Calculated properties

| compound | system | method | remark | result |
|---|---|---|---|---|
| hydrogenated amorphous silicon, with 10% H (modelled as H12Si108) | reaction Si-Si + NH3 → Si-NH2 + H-Si of one molecule with one Si-Si bond, at one 2.48 Å bond picked for a low transition state, with the attacked Si bonded to 1 H and 3 Si, and the leaving Si to 4 Si at angles of 101°, 118° and 126° to the bond, in the product | r²SCAN+rVV10 | a learned potential made the glass | distance from the attacked Si to the leaving Si 4.18 Å; distance from the attacked Si to the molecule's N 1.71 Å; distance from the molecule's N to the transferred H 2.65 Å; distance from the leaving Si to the transferred H 1.50 Å |
| a-SiOₓ (x = 1.75, Si40O70 model) | reaction Si-Si + HF → Si-F + H-Si of one molecule with one Si-Si bond, at one 2.32 Å bond picked as typical, with the attacked Si bonded to 3 O and 1 Si, and the leaving Si to 3 O and 1 Si at angles of 104°, 114° and 115° to the bond, with the molecule beside it, before it reacts | r²SCAN+rVV10 | the glass is a bond-switching model | distance from the attacked Si to the leaving Si 2.32 Å; distance from the attacked Si to the molecule's F 3.57 Å; distance from the molecule's F to the transferred H 0.95 Å; distance from the leaving Si to the transferred H 4.67 Å |
| hydrogenated amorphous silicon carbide (SiC:H) with 42% H (modelled as Si40C44H60) | reaction Si-Si + H2O → Si-OH + H-Si of one molecule with one Si-Si bond, at one 2.4 Å bond picked for a low transition state, with the attacked Si bonded to 3 C and 1 Si, and the leaving Si to 3 C and 1 Si at angles of 96°, 101° and 118° to the bond, with the molecule beside it, before it reacts | r²SCAN+rVV10 | the glass is a bond-switching model | distance from the attacked Si to the leaving Si 2.40 Å; distance from the attacked Si to the molecule's O 4.24 Å; distance from the molecule's O to the transferred H 0.97 Å; distance from the leaving Si to the transferred H 4.60 Å |